DFT results

1. a-InGaZnO<sub>4</sub> cooled at a rate of 270 × 10¹² K/s, Ga atom (bonded to 4 O; 2.54 Å from the defect) at interstitial H (charge -1; as H on metal; nearest metals Ga at 1.7 Å, In at 2.3 Å, Ga at 2.5 Å, Ga at 2.6 Å and Zn at 3.1 Å): LAK on r2SCAN geometries (remark: such values missed their lab check; a learned potential made the glass; usually not the lowest form at this charge) quadrupole interaction constant C_Q of the ⁷¹Ga nucleus -11.6 MHz
2. a-Ga<sub>2</sub>O<sub>3</sub>, Ga atom (bonded to 4 O; 3.73 Å from the defect) at an O vacancy (charge 0; the missing O was bonded to 3 Ga; nearest metals Ga at 1.3 Å, Ga at 1.8 Å, Ga at 1.9 Å, Ga at 3.2 Å and Ga at 3.4 Å): HSE06 on r2SCAN geometries (remark: such values missed their lab check; a learned potential made the glass; includes a lasting rearrangement of the glass) quadrupole interaction constant C_Q of the ⁷¹Ga nucleus -19.2 MHz
3. amorphous oxide of Ga and Zn in the atomic ratio 5:1, Ga atom (bonded to 4 O at 1.82 to 1.88 Å) (the higher in coupling of 2 such), pristine structure from quench run 1: r²SCAN (remark: such values missed their lab check; a learned potential made the glass) quadrupole interaction constant C_Q of the ⁷¹Ga nucleus 16.5 MHz, EFG tensor asymmetry 0.06
4. amorphous oxide of Ga and Zn in the atomic ratio 2:1, Ga atom (bonded to 4 O at 1.81 to 1.88 Å), pristine structure from quench run 1: HSE06 on r2SCAN geometries (remark: such values missed their lab check; a learned potential made the glass) quadrupole interaction constant C_Q of the ⁷¹Ga nucleus 11.7 MHz
5. amorphous 1:3:2 indium-gallium-zinc oxide, Ga atom (bonded to 4 O; 3.81 Å from the defect) at an O vacancy (charge 0; the missing O was bonded to 2 In, 1 Ga and 1 Zn; nearest metals In at 1.8 Å, In at 1.9 Å, Ga at 2.2 Å, Zn at 2.5 Å and Ga at 3.6 Å): r²SCAN (remark: such values missed their lab check; a learned potential made the glass) quadrupole interaction constant C_Q of the ⁷¹Ga nucleus 9.5 MHz, EFG tensor asymmetry 0.12